Computed values

Crystal	Symmetry	System	Theory	Remark	Result
orthorhombic CaPtNiGe2	No. 22	-	PBEsol	-	density of states within about 0.4 eV of the Fermi level 0.606 states/eV per atom
orthorhombic Al2PAs	No. 21	Sn at the As position (Sn_As) (site 2 of 2), 1 in 18	HSE06	doubtful	theoretical widest gap near the Fermi level 0.881 eV; net spin moment of the cell 1 μB; largest spin moment on one atom 0.246 μB
tetragonal Y2FeCo3Si4	No. 115	neutral vacancy on the Si sublattice (V_Si) (next to 2 Co, 2 Fe and 1 Si), 40-atom cell	PBEsol	-	density of states within about 0.4 eV of the Fermi level 0.681 states/eV per atom; spin polarisation near the Fermi level -8.30 %; net spin moment of the cell 3.147 μB; largest spin moment on one atom 1.597 μB
NbRu2Fe	Fm-3m	neutral Nb-on-Ru antisite, 32-atom cell	PBEsol	-	density of states within about 0.4 eV of the Fermi level 0.817 states/eV per atom; spin polarisation near the Fermi level -20.25 %; net spin moment of the cell 33.36 μB; largest spin moment on one atom 3.112 μB
Ca2AgCu3Sn4	C222	Y substituting for Ca, 1 in 6	HSE06	-	substitution energy -0.5 eV
tetragonal HfTiNbSn	No. 99	(110) slab, 9.9 Å film	PBEsol	-	work function 4.4 eV
MgLaPd	P-62m	(10-10) surface, 13.2 Å film	PET-MAD-S 1.6 (machine-learned potential)	-	surface energy 1.1 J/m2
orthorhombic BaGa2Si2	No. 63	neutral vacancy on the Ga sublattice (V_Ga), 30-atom cell, from the pure elements	PBEsol	-	formation energy 1.9 eV
Nb2Fe	I4/mmm	(100) surface, 4.7 Å film	PBEsol	-	work function 4.0 eV
hexagonal Cs3AuO	No. 194	(10-10) slab, 20.1 Å film	PBEsol	-	electron affinity 1.6 eV
Pt3In	C2/m	Ge substituting for In, 1 in 8	r2SCAN+rVV10+SOC	doubtful: it includes the strain energy of another functional's geometry	substitution energy 1.1 eV
tetragonal Ta4Pt2CoNiCu4Al4	No. 121	-	BLYP	-	density of states within about 0.4 eV of the Fermi level 0.423 states/eV per atom